Calculated properties

compound & symmetry & theory & formation energy [eV per atom] \\
\hline
lithium thallium molybdenum bromide (LiTlMoBr$_6$) & No. 147 & r²SCAN+U+rVV10 & -0.96 \\
Hf-Co-Zn compound Hf$_5$Co$_4$Zn & No. 123 & r²SCAN & -0.37 \\
manganese chromium sulfide (Mn$_4$CrS$_8$) & No. 166 & r²SCAN & -0.87 \\
Ag(NO$_3$)$_2$ & No. 14 & r²SCAN+rVV10 & -0.30 \\
V2RuPt8 & C2/m & r²SCAN & -0.34 \\
mercury tin hydride (Hg$_3$SnH$_4$) & No. 2 & r²SCAN & 0.10 \\
C$_{20}$H$_{20}$AgF$_6$N$_4$Sb & No. 82 & r²SCAN+rVV10 & -0.36 \\
taaffeite (Mg$_3$BeAl$_8$O$_{16}$) & - & r²SCAN & -3.25 \\
magnesium nickel silicide (Mg$_3$Ni$_6$Si$_2$) & No. 229 & r²SCAN & -0.39 \\
Cs$_2$NbI$_4$Cl$_2$ & No. 139 & r²SCAN+rVV10 & -1.46 \\
YZnInSe3 & Pnma & r²SCAN+rVV10 & -1.24 \\
Ti$_2$FeIr$_2$CuGa$_2$ & No. 115 & r²SCAN & -0.60 \\
thallium neptunium selenide (Tl$_8$NpSe$_6$) & No. 148 & r²SCAN+rVV10 & -0.67 \\
aluminum niobium oxide (AlNbO$_4$) & No. 12 & r²SCAN & -3.05 \\
Pd-Pt-Zn compound Pd$_{12}$Pt$_3$Zn & No. 123 & r²SCAN & -0.10 \\
Rb$_2$BeSiTe$_4$ & No. 70 & r²SCAN+rVV10 & -0.67 \\
KSr(BH4)3 & Pna21 & r²SCAN & -0.44 \\
Pd-Cu-In compound Pd$_4$CuIn & No. 12 & r²SCAN & -0.32 \\
Rb-Au-Sn compound Rb$_4$Au$_7$Sn$_2$ & No. 166 & r²SCAN & -0.39 \\
Tb3Fe5O12 & Ia-3d & r²SCAN+U & -2.60 \\
Ru-1212 (Sr$_2$GdCu$_2$RuO$_8$) & No. 127 & r²SCAN & -2.13 \\
KCu2NbSe4 & Ama2 & r²SCAN+rVV10 & -0.84 \\
ScMgIr2 & Fm-3m & r²SCAN & -0.77 \\
magnesium chromium titanium oxide (Mg$_{30}$CrTiO$_{32}$) & No. 123 & r²SCAN+U & -2.97 \\